compound & space group & system & theory & remark & result \\
\hline
non-crystalline InGaZnO4 carrying 6.9 OH per nm² of surface & - & surface O atom (bonded to H and In; accepting an H bond from O, donating an H bond to O; level with the adsorbate-free surface's top heavy atom) beside the adsorbed product of the step O-Si(OEt)3* + H2O → O-Si(OH)(OEt)2* + EtOH (earlier: Si(OEt)4 binds at O-H and loses OEt as EtOH), surface concentration Γ = 0.86 nm⁻² & PBEsol ΔSCF on r2SCAN+rVV10 geometries & its lab check passed, but had no case like this; one small patch, and a learned potential made the glass; the surface is metastable, as it has a lower form; the product may have lower forms & core-level O 1s binding energy (from the vacuum level of the adsorbate-free surface, calibrated to one measured line) 535.43 eV; core-level O 1s binding-energy shift (relative to the substrate's own line) 0.78 eV \\
α-quartz SiO2 & P3221 & P on Si's site next to P on Si's site, net spin 1 μB at charge +1 and 0 μB at charge 0 & HSE06 & one charge is never the lowest (negative U); such energies were too low in their lab check & vertical emission energy if radiative (electron capture at charge +1) 1.72 eV; vertical photoionization energy (electron release from charge 0) 6.16 eV; vertical emission energy if radiative (hole capture at charge 0) 1.66 eV; vertical photoionization energy (hole release from charge +1) 6.11 eV \\
Si3H8(ads) → SiH3SiH2SiH2(ads) + H(ads) on tetragonal WSi2(112) (Si termination, Si precoverage 14.5 nm⁻²) & - & A = 1.24 nm² & optB88-vdW//rev-vdW-DF2 & the same calculation in rev-vdW-DF2 missed its lab check on clean surfaces' barriers; the surface itself rearranges; an adsorbed state may be short-lived; the barrier may be far too high, as the path may not begin at the reactant's lowest pose; the search may have missed a lower arrangement of the layer & reverse activation barrier from the separately adsorbed products 2.01 eV \\
hexagonal La2O3 & - & migration of the Pt interstitial, path: the lowest for long-range travel within one plane, charge 0 & HSE06 & a rival form or path lies close; not checked against measurements & migration volume (positive if pressure raises the barrier) -3.1 Å³; slope of the migration barrier with tensile biaxial strain in the (001) plane 36 meV/%; slope of the migration barrier with tensile strain under uniaxial stress along [100] (minimum over orientations) -33 meV/%; slope of the migration barrier with tensile strain under uniaxial stress along [100] (maximum over orientations) 45 meV/% \\
gas-phase protonolysis TS for MoO(OH)2Cl2 + H2O → MoO(OH)3Cl + HCl & - & reaction path with spin multiplicity 1 & ωB97X-D3(BJ) & - & H-Cl distance (forming bond) 1.44 Å; H-Cl Mayer bond order (forming bond) 0.66 \\
amorphous hydrogenated silicon carbide (a-SiC:H) containing 42 at.% hydrogen (Si40C44H60 model) & - & reaction Si-C + CH3OH → Si-OCH3 + H-C of one molecule with one Si-C bond, at a representative 1.89 Å Si–C bond, with the attacked Si coordinated by 4 C, and the leaving C by 2 H and 2 Si at 105°, 107° and 115° to that bond & PBE0-D3(BJ) on r2SCAN+rVV10 geometries & the glass is a bond-switching model; the highest of 2 saddles; a higher saddle may lie on the way & computed gap of the cell at Γ (at the transition state) 3.79 eV \\
monoclinic HfO2 & P21/c & Ba on Hf's site next to F on O's site, on the O site with 3 Hf neighbours at a mean 2.08 Å, net spin 1 μB at charge -2 and 0 μB at charge -3 & r²SCAN & it has rearranged away from the named sites; one charge is never the lowest (negative U); one charge would lose its carrier to a band & mass-weighted displacement ΔQ between the charge states (-2/-3) 2.23 amu^½ Å; largest displacement of an atom between the charge states (-2/-3) 0.11 Å \\
reaction Al(EtCp)* → Al* + (EtCp)* on Al-terminated Ni2Al3(10-11) & - & - & rev-vdW-DF2 & DFT didn't follow the whole path & Al-C distance in the transition state (breaking bond) 2.87 Å; magnitude of the transition state's imaginary frequency (rigid slab) 65 cm-1; net Bader charge on the adsorbate in the transition state -1.79 e; zero-point correction to the forward barrier -0.08 eV \\
thermal ALD Co on Co(0001) substrates, precursor Co(EtCp)2 with O2 as first and NH3 as second coreactant & - & doses: 10 Pa for 2 s then 100 Pa for 10 s then 100 Pa for 10 s, with 5 s purges & a mean-field microkinetic model on rev-vdW-DF2 (worse than guessing on published processes) & this model missed its lab check; may miss an oxide, with no Hubbard U; the model has no sink for the precursor's carbon, so any that stays limits growth; no sign that the precursor is stable; saturation is unsure, as dense layers rebuild the surface; rests on which adsorbates are assumed to crowd each other; the precursor may go on decomposing, so the real window may end far lower; the film may be impure & highest temperature of the ALD window (scanned from 50 to 400 °C) 400 °C \\
Ru & Fm-3m & under a constant hydrostatic tension of 2 GPa, in tension along [100], other stresses relaxed, stress and strain counted from the hydrostatic state & r²SCAN & - & true tensile stress (at 1% tensile strain) 3.30 GPa; true tensile stress (at 2.5% tensile strain) 8.00 GPa; true tensile stress (at 5% tensile strain) 16.2 GPa \\
hydroxylated monoclinic ZrO2(001), with 7.5 bridging OH per nm² & - & Hf atom (in C4H13HfN2O; bonded to 2 N and O, and to 3 O of the surface) of the adsorbed product of the step O-Hf(NMe2)3* + H2O → O-Hf(NMe2)2(OH)* + HNMe2 (earlier: Hf(NMe2)4 binds at O-H and loses NMe2 as HNMe2), coverage 0.93 per nm² & r2SCAN ΔSCF on r2SCAN+rVV10 geometries & not checked against measurements; the product may have lower forms; less sure for a transition metal in a compound & core-level Hf 4f7/2 binding-energy shift (relative to Hf bonded to 4 N in gaseous Hf(NMe2)4) 0.47 eV; initial-state part of the Hf 4f7/2 shift (relative to Hf bonded to 4 N in gaseous Hf(NMe2)4) 1.29 eV; final-state (screening) part of the Hf 4f7/2 shift (relative to Hf bonded to 4 N in gaseous Hf(NMe2)4) -0.82 eV \\
gaseous Sc(N(CH3)2)2(NH2NH) & - & - & ωB97X-D3(BJ) & - & dipole moment 2.58 D \\
second transition state in the aqueous cleavage of the Si-Si bond of SiH2(OH)-SiH3 (a cluster model of silicon) by F⁻ with NH4⁺ & - & 3 further explicit waters, etchant at 1 mol/L, its parts already together, associative path; at this point: Si-Si breaks & ωB97M-V/SMD//B3LYP-D4 & - & Si-Si Wiberg bond order (bond to the leaving group) 0.24; intrinsic atomic orbital charge on the central Si 1.36 e; intrinsic atomic orbital charge on the leaving Si -0.24 e \\
reaction SiH3CH3* → SiH2CH3* + H* on Si-terminated tetragonal MoSi2(112) precovered with 3.6 (Cp) per nm² & - & A = 1.65 nm² & harmonic transition-state theory on optB88-vdW//rev-vdW-DF2 & the same calculation in rev-vdW-DF2 missed its lab check on clean surfaces' barriers; the layer rearranges into a higher form than its reference, and a lower one may exist; the search may have missed a lower arrangement of the layer & log10 of the forward rate constant in s⁻¹ (200 °C) -0.5; log10 of the forward rate constant in s⁻¹ (300 °C) 1.6; log10 of the forward rate constant in s⁻¹ (400 °C) 3.0; log10 of the backward rate constant in s⁻¹ (300 °C, per site at unit coverages) 4.6; log10 of the reaction probability per collision from the gas (300 °C, if the layer doesn't block it) -10.4 \\
the reaction CH3CH2OH* → CH3CHOH* + H* on Ir(111) precovered with 7.8 Cl per nm² & - & 1.03 nm² cell & optB88-vdW//rev-vdW-DF2 & the same calculation in rev-vdW-DF2 missed its lab check on clean surfaces' barriers; the layer rearranges into a higher form than its reference, and a lower one may exist; the search may have missed a lower arrangement of the layer; the barrier may be too low, as DFT didn't follow the whole path & activation barrier from the adsorbed reactant 1.07 eV \\
PtCl2(CO) + H2S → PtH(SH)Cl2(CO) (gas phase, oxidative addition) & - & - & ωB97X-D3(BJ) & a species has a lower, rearranged form & reaction entropy at 298 K and 1 bar -147.2 J/(mol K); zero-point contribution to the reaction enthalpy 7.2 kJ/mol \\